First-principles data

| crystal | case | theory | remark | result |
|---|---|---|---|---|
| NaBr | neutral Br vacancy, rock-salt, charge 0, unpaired electrons: 1 | r2SCAN | this method missed its lab check | formation energy relative to ½ Br₂(g) 4.55 eV |
| rhombohedral AlLaO₃ | neutral oxygen vacancy defect, q=0 | r2SCAN | this method missed its lab check | formation energy relative to ½ O₂(g) 6.72 eV |
| rock-salt BaO | Schottky defect pair | r2SCAN | not checked against measurements | unbound formation energy (fully charged constituents) 2.98 eV |
| garnet Al₅O₁₂Y₃ | neutral oxygen vacancy defect, q=0 | RPA+ on r2SCAN's orbitals | this method missed its lab check | formation energy relative to ½ O₂(g) 6.98 eV |